Calculated properties

tetragonal rutile tin dioxide, uniaxial strain ∥ [110]: +0.8% by rigid-ion Morse (force field) -> lowest optical phonon at the zone centre (negative if imaginary) 171.1 cm⁻¹
Rh$_2$Ge (#189) by PET-OMAD-S (machine-learned potential) -> lowest optical phonon at the zone centre (negative if imaginary) 79.85 cm⁻¹
ordered SnSe$_{0.6}$Te$_{0.4}$ (#12) by DFT-PBEsol -> lowest optical phonon at the zone centre (negative if imaginary) 24.07 cm⁻¹
B2Ga2Al3P7 (R3m) by GFN1-xTB (tight binding) -> lowest optical phonon at the zone centre (negative if imaginary) 46.96 cm⁻¹
CuLuSe$_2$ (#156), lattice parameters set to CuGaSe$_2$ values by DFT-PBEsol -> lowest optical phonon at the zone centre (negative if imaginary) 52.00 cm⁻¹
BiRhI6 (C2) by rVV10 -> lowest optical phonon at the zone centre (negative if imaginary) 19.76 cm⁻¹
BaIr$_2$Ni (#166) by hybrid DFT (HSE06) -> lowest optical phonon at the zone centre (negative if imaginary) 35.23 cm⁻¹
Ti$_2$Rh$_2$Co$_3$Ni (#69), uniaxial strain ∥ [001]: +1.2% by PET-MAD-S 1.6 (machine-learned potential) -> lowest optical phonon at the zone centre (negative if imaginary) 82.40 cm⁻¹
ordered Rb$_{0.5}$K$_{1.5}$S (#115), lattice parameters set to CsK$_3$S$_2$ values by MACE-MPA-0 (machine-learned potential) -> lowest optical phonon at the zone centre (negative if imaginary) 46.82 cm⁻¹
SrPtGe$_3$ (#107) by PET-OMat-S (machine-learned potential) -> lowest optical phonon at the zone centre (negative if imaginary) 79.55 cm⁻¹
Al$_2$TeSe$_4$ (#87), uniaxial strain ∥ [110]: -3% by DFT-PBEsol -> lowest optical phonon at the zone centre (negative if imaginary) 92.52 cm⁻¹, mean electronic relative permittivity 9.956, long-wavelength refractive index (mean over directions) 3.155
Cs$_2$LiInCl$_6$ (#164), uniaxial strain ∥ [1$\bar{1}$00]: -0.75% by DFT (r2SCAN) -> lowest optical phonon at the zone centre (negative if imaginary) 36.38 cm⁻¹